Calculated properties

Compound, Space group, Case, Functional, Remark, ⁷³Ge isotropic HF parameter a [MHz], ⁷³Ge axial hyperfine parameter b (defined by A∥ = a + 2b) [MHz]
diamond-cubic Ge, Fd-3m, "H interstitial complexed with the vacancy, at the measured lattice, charge 0, spin 1/2, about Cs symmetry, nucleus: Ge with 4 Ge at 2.44 to 2.49 Å, 5.89 Å from the atom with the most spin, mean of 2 alike", DD-PBE0 on HSE06 geometries, "probably depends on the cell's size; sensitive to the k-mesh; rough, as it's sensitive to the k-mesh; the isotropic part lacks core polarization", -7.50, -1.99